Simulation summary

Ta2GaC MAX phase (space group P63/mmc), +2.4% uniaxial strain along [1-100], other dimensions held by WC → electronic DOS in a window of about ±0.2 eV centered on the Fermi energy 0.407 states/eV per atom
L12 Fe3Ga (space group Pm-3m), +4.5% shear strain between [001] and [110] by rMS-RPBEl → electronic DOS in a window of about ±0.2 eV centered on the Fermi energy 0.420 states/eV per atom, average band velocity magnitude at E_F 3.116 10⁵ m/s, spin polarization near the Fermi level -56.18 %, largest local magnetic moment (spin contribution) 2.435 μ_B, strain energy per atom 10.57 meV/atom, shear stress component 6.263 GPa [measured: unstrained Fe3Ga (Fm-3m): ordered moment = 2.18 μB (for Fe, 298 K, site D)]
TiRh2Al3 (space group P4/mmm, #123), under biaxial strain of +1.5% in the (001) plane by DFT-HSE06 → electronic DOS in a window of about ±0.2 eV centered on the Fermi energy 0.282 states/eV per atom, strain energy per atom 5.718 meV/atom, ⟨σ_∥⟩ (tension positive) 4.013 GPa
Pb3Ge7 (space group R3m), on the lattice of Sn3Ge7 by MS-PBEl → electronic DOS in a window of about ±0.2 eV centered on the Fermi energy 0.195 states/eV per atom
ordered PbGe0.5Sn0.5 (space group P3m1, #156), under biaxial strain of -2.4% in the (0001) plane by AM05 → electronic DOS in a window of about ±0.2 eV centered on the Fermi energy 0.181 states/eV per atom, strain energy per atom 9.883 meV/atom, ⟨σ_∥⟩ (tension positive) -1.947 GPa
SrCa2Tl2As4 (space group C2/m, #12) by WC → electronic DOS in a window of about ±0.2 eV centered on the Fermi energy 0.067 states/eV per atom
Zr4InAl (space group P-6m2) by DFT-PBEsol → electronic DOS in a window of about ±0.2 eV centered on the Fermi energy 1.005 states/eV per atom, arithmetic mean of the Voigt and Reuss shear moduli 52.80 GPa, Hill-averaged Young's modulus 136.4 GPa, elastic constant C11 183.6 GPa, elastic constant C12 97.85 GPa, elastic constant C13 53.86 GPa
NbS (space group P-6m2, #187), under biaxial strain of +1% in the (10-10) plane by DFT-HSE06 → electronic DOS in a window of about ±0.2 eV centered on the Fermi energy 0.519 states/eV per atom, average band velocity magnitude at E_F 6.791 10⁵ m/s, strain energy per atom 3.228 meV/atom, ⟨σ_∥⟩ (tension positive) 3.398 GPa
ordered Fe3Sn0.5Ge0.5 (space group P4/mmm, #123), at the lattice parameters of Fe6AlGe by BEEF-vdW → electronic DOS in a window of about ±0.2 eV centered on the Fermi energy 0.785 states/eV per atom, spin polarization near the Fermi level -54.80 %, largest local magnetic moment (spin contribution) 2.205 μ_B
MgPd5 (space group Cmmm, #65), at 3 gigapascals by vdW-DF-cx → electronic DOS in a window of about ±0.2 eV centered on the Fermi energy 1.001 states/eV per atom
RhPdAg4 (space group Pmmm, #47) by PBEsol+SOC → electronic DOS in a window of about ±0.2 eV centered on the Fermi energy 0.578 states/eV per atom, largest local magnetic moment (spin contribution) 0.527 μ_B, largest orbital moment magnitude on any atom 0.094 μ_B
Ti2W3 (space group R-3m, #166), under biaxial strain of +3% in the (0001) plane by DFT (LDA) → electronic DOS in a window of about ±0.2 eV centered on the Fermi energy 1.168 states/eV per atom, strain energy per atom 26.15 meV/atom, ⟨σ_∥⟩ (tension positive) 9.200 GPa
Ta3AuZn2 (space group P4/mmm, #123) by SCAN → electronic DOS in a window of about ±0.2 eV centered on the Fermi energy 0.455 states/eV per atom
TiMo3 (space group P4/mmm, #123) by DFT-HSE06 → electronic DOS in a window of about ±0.2 eV centered on the Fermi energy 0.666 states/eV per atom, average band velocity magnitude at E_F 6.205 10⁵ m/s
Ta2FeCoNi4 (space group Cmmm, #65) by rMS-RPBEl → electronic DOS in a window of about ±0.2 eV centered on the Fermi energy 0.516 states/eV per atom, spin polarization near the Fermi level -40.29 %, largest local magnetic moment (spin contribution) 1.829 μ_B
SrCa3Cu2 (space group P4mm) by PBEsol+SOC → electronic DOS in a window of about ±0.2 eV centered on the Fermi energy 0.953 states/eV per atom
MoV (space group Pm-3m) by HSEsol → electronic DOS in a window of about ±0.2 eV centered on the Fermi energy 0.522 states/eV per atom, average band velocity magnitude at E_F 8.342 10⁵ m/s
Ni3FeAl4 (space group P4/mmm, #123) by HSE12s → electronic DOS in a window of about ±0.2 eV centered on the Fermi energy 0.264 states/eV per atom, arithmetic mean of the Voigt and Reuss shear moduli 108.4 GPa, Hill-averaged Young's modulus 270.3 GPa, elastic constant C11 273.4 GPa, elastic constant C12 153.1 GPa, elastic constant C13 99.98 GPa
Zr2VMoGa2 (space group P-4m2, #115) by DFT-PBEsol → electronic DOS in a window of about ±0.2 eV centered on the Fermi energy 0.662 states/eV per atom, arithmetic mean of the Voigt and Reuss shear moduli 61.98 GPa, Hill-averaged Young's modulus 164.2 GPa, elastic constant C11 196.3 GPa, elastic constant C12 174.7 GPa, elastic constant C13 93.25 GPa
BaFe2C2 (space group I4/mmm, #139), under biaxial strain of -1.5% in the (001) plane by SOGGA → electronic DOS in a window of about ±0.2 eV centered on the Fermi energy 0.795 states/eV per atom, strain energy per atom 7.158 meV/atom, ⟨σ_∥⟩ (tension positive) -5.139 GPa
MgTiRuIr (space group F-43m, #216), +2% (111) biaxial strain, out-of-plane dimension fixed by DFT-PBEsol → electronic DOS in a window of about ±0.2 eV centered on the Fermi energy 0.732 states/eV per atom, average band velocity magnitude at E_F 4.288 10⁵ m/s, strain energy per atom 15.48 meV/atom, ⟨σ_∥⟩ (tension positive) 8.222 GPa
ordered Zr0.5Ti0.5Si (space group Pmc21, #26) by DFT-HSE06 → electronic DOS in a window of about ±0.2 eV centered on the Fermi energy 0.195 states/eV per atom
rocksalt TiC (space group Fm-3m, #225), +1.5% strain along the [001] axis, no transverse cell relaxation by DFT-HSE06 → electronic DOS in a window of about ±0.2 eV centered on the Fermi energy 0.096 states/eV per atom, strain energy per atom 3.620 meV/atom, applied uniaxial stress (σ > 0 for tension) 7.638 GPa
Ta3CuZn2 (space group P4/mmm, #123) by SCAN → electronic DOS in a window of about ±0.2 eV centered on the Fermi energy 0.508 states/eV per atom